[DFT-PBEsol] Sr2Co3Sb4 (space group P-4m2) (remark: doubtful): total magnetic moment per atom = 0.2 μB/atom
[r2SCAN+SOC] Y₅Ti₃N₈ (space group R3̄m), fixed Y₅Zr₃N₈ cell: mean density of states in a window of roughly ±0.4 eV centred on E_F = 0.323 states/eV per atom
[DFT-PBEsol] Mn₅Co₆Si (space group Immm): longest Si–neighbour distance in the first coordination sphere = 2.412 Å
[DFT-r2SCAN] Sn2SeTe, sheet: hole effective mass (harmonic mean over directions) = 0.089 mₑ
[HSE06+D3(BJ)] C₂H₂N₂S (space group Pnma), under 2 GPa: calculated direct band gap = 3.237 eV
[SevenNet-l3i5 (machine-learned potential)] BaPbCoGe₂ (space group I4mm): formation energy = -0.3 eV/atom
[DFT-r2SCAN] TaNbO5 (space group Pmc21): unit-cell parameter a = 3.557 Å, lattice constant b = 12.12 Å, lattice parameter c = 5.603 Å, volumetric mass density = 4.867 g/cm3, mean nearest-neighbor separation = 1.855 Å
[DFT (LDA)] Si₃C₄ (space group C2/m): calculated direct band gap = 1.398 eV
[r2SCAN+D3(BJ)] Se (space group Cmme), under 1.5 GPa: longest Se–neighbour distance in the first coordination sphere = 2.154 Å, relative change in volume ΔV/V_0 = -8.294 %
[r2SCAN+D3(BJ)] C₁₄H₁₂N₂Te₄ (space group P1̄), under 2 GPa: average volume per atom = 11 Å³ per atom
[PBEsol+DMFT] HfMn3Zn8 (space group P3m1): largest screened d-shell local moment in the paramagnetic phase = 3.596 μB, largest unscreened (instantaneous) d-shell local moment = 3.698 μB
[DFT-HSE06] Pd₃Au₂Sn₃ (space group R3̄m): K_0 = 109 GPa